r²SCAN predicts that the Fe-Co-Al compound FeCo4Al5 [P4/mmm, tetragonal] has a density of 6.10 g/cm³, an energy above competing phases of 7 meV/atom, a cohesive energy of 4.62 eV/atom and a states at Fermi level of 0.20 per eV per atom.
r²SCAN gives double perovskite La2MgSnO6 a density of 6.61 g/cm³, an energy above competing phases of -13 meV/atom and a cohesive energy of 6.06 eV/atom.
r²SCAN gives Sc2SnI2 [R-3m] a density of 4.81 g/cm³, an energy above competing phases of 17 meV/atom and a cohesive energy of 3.87 eV/atom.
r²SCANh predicts that pyrochlore Tb2Sn2O7 has a density of 7.90 g/cm³ and an energy above competing phases of -84 meV/atom.
r²SCAN gives Ag2MgGeS4 [I-42m, tetragonal] a density of 4.09 g/cm³, an energy above competing phases of 23 meV/atom and a cohesive energy of 3.53 eV/atom.
r²SCAN gives InGeSe3 [P-31m, trigonal] a density of 5.24 g/cm³, an energy above competing phases of -30 meV/atom and a cohesive energy of 3.29 eV/atom.
r²SCAN gives MgS2O7 [P-1, triclinic] a density of 2.46 g/cm³, an energy above competing phases of -72 meV/atom and a cohesive energy of 4.54 eV/atom.
r²SCAN predicts that MgPd3Sn [Cmcm] has a density of 9.43 g/cm³, an energy above competing phases of 35 meV/atom, a cohesive energy of 4.05 eV/atom and a states at Fermi level of 0.31 per eV per atom.
r²SCAN+rVV10 predicts that BaAlGeF [P4/nmm, tetragonal] has a density of 4.88 g/cm³, an energy above competing phases of -27 meV/atom, a cohesive energy of 4.66 eV/atom and a states at Fermi level of 0.12 per eV per atom.
r²SCAN+rVV10 gives AlTi4N3 MAX phase a density of 4.83 g/cm³, an energy above competing phases of -24 meV/atom, a cohesive energy of 6.42 eV/atom and a states at Fermi level of 0.15 per eV per atom. Experimentally, it has a density of 4.76 g/cm³ (hexagonal, calculated from lattice parameters).
r²SCAN predicts that PrCu2Sn2 [P4/nmm] has a density of 7.97 g/cm³, an energy above competing phases of -20 meV/atom and a states at Fermi level of 0.32 per eV per atom.
r²SCAN predicts that NbFeB (niobium iron boride) [P-62m, hexagonal] has a density of 7.95 g/cm³, an energy above competing phases of 60 meV/atom, a cohesive energy of 6.25 eV/atom and a states at Fermi level of 0.40 per eV per atom.